Simulation summary

BLYP predicts that a tantalum-for-yttrium substitution (Ta_Y) (site 2 of 3) in monoclinic Y2O3 (1 of 18 replaced) (remark: doubtful: it includes the strain energy of another functional's geometry) has a substitution energy E_sub of 5.22 eV.
PET-OMat-S (machine-learned potential) predicts that a tungsten-for-titanium substitution (W_Ti) in L12 TiRh3 (1 of 8 replaced) has a substitution energy E_sub of 1.19 eV.
MACE-MPA-0 (machine-learned potential) predicts that a palladium-for-niobium substitution (Pd_Nb) in ferroelectric LiNbO3 (space group No. 161) (1 of 8 replaced) has a substitution energy E_sub of 9.82 eV.
optPBE-vdW gives Pb substituting for In (site 3 of 5) in In5P2Sb3 (space group Cm) (1 in 15) a substitution energy E_sub of 0.86 eV.